First-principles data

| Crystal | Functional | Remark | lg(k∞/s⁻¹) at T = 200 °C | lg(k∞/s⁻¹) at T = 300 °C | lg(k∞/s⁻¹) at T = 400 °C |
|---|---|---|---|---|---|
| the gas-phase reaction SnCl3(NHMe) → SnHCl3 + HN=CH2 | transition-state theory on r2SCAN-D4//PBE0-D3(BJ) | not checked against measurements | -13.6 | -9.0 | -5.7 |
| gas-phase reaction Ta(NtBu)Et3 → Ta(NtBu)HEt2 + C2H4 | transition-state theory on CCSD(T)//PBE0-D3(BJ) | not checked against measurements; the saddle lies below the separated products | -0.6 | 1.8 | 3.4 |
| gas-phase reaction P(NMe2)3 → PH(NMe2)2 + MeN=CH2 | transition-state theory on CCSD(T)//PBE0-D3(BJ) | not checked against measurements | -16.1 | -10.8 | -7.2 |
| gas-phase reaction Ti(NHtBu)(OMe)3 → Ti(NH2)(OMe)3 + Me2C=CH2 | transition-state theory on ωB97M(2)//PBE0-D3(BJ) | not checked against measurements | -18.7 | -13.0 | -9.1 |
| the gas-phase reaction Te(OEt)2 → Te(OH)(OEt) + C2H4 | transition-state theory on ωB97M-V//PBE0-D3(BJ) | not checked against measurements | -13.5 | -8.6 | -5.1 |
| the gas-phase reaction Hf(vinyl)Cl3 → HfHCl3 + C2H2 | transition-state theory on ωB97M-V//PBE0-D3(BJ) | not checked against measurements; the saddle lies below the separated products | -6.2 | -2.8 | -0.4 |
| gas-phase reaction Ge2H6 → GeH(GeH3) + H2 | transition-state theory on ωB97M-V//PBE0-D3(BJ) | not checked against measurements | -6.8 | -3.1 | -0.4 |
| gas-phase reaction Cd(NMe2)2 → CdH(NMe2) + MeN=CH2 | transition-state theory on ωB97M-V//PBE0-D3(BJ) | not checked against measurements | -6.1 | -2.7 | -0.3 |
| gas-phase reaction BCl2(NHEt) → BHCl2 + HN=CHMe | transition-state theory on PBE0-D3(BJ) | not checked against measurements | -13.4 | -8.8 | -5.5 |
| gas-phase reaction ZnH(SMe) → Zn + MeSH | transition-state theory on ωB97M-V//PBE0-D3(BJ) | not checked against measurements; spin-contaminated | -16.2 | -11.0 | -7.3 |
| gas-phase reaction Ti(OMe)3(OEt) → TiH(OMe)3 + MeCHO | transition-state theory on ωB97M(2)//PBE0-D3(BJ) | not checked against measurements; the saddle lies below the separated products | -10.0 | -5.9 | -2.9 |
| gas-phase reaction SiH2(NHtBu)2 → SiH2(NH2)(NHtBu) + Me2C=CH2 | transition-state theory on PBE0-D3(BJ) | not checked against measurements | -19.6 | -13.9 | -9.8 |
| gas-phase reaction ZnMe(vinyl) → ZnHMe + C2H2 | transition-state theory on r2SCAN-D4//PBE0-D3(BJ) | not checked against measurements | -11.4 | -7.1 | -4.0 |
| gas-phase reaction TiCl3(NEtMe) → TiHCl3 + MeN=CHMe | transition-state theory on CCSD(T)//PBE0-D3(BJ) | not checked against measurements; the saddle lies below the separated products | -10.1 | -6.0 | -3.2 |
| gas-phase reaction Zr(NEt2)(OMe)3 → ZrH(OMe)3 + EtN=CHMe | transition-state theory on ωB97M-V//PBE0-D3(BJ) | not checked against measurements; the saddle lies below the separated products | -4.6 | -1.6 | 0.6 |
| gas-phase reaction InH2(NEtMe) → InH + HNEtMe | transition-state theory on ωB97M(2)//PBE0-D3(BJ) | not checked against measurements | -8.8 | -4.9 | -2.2 |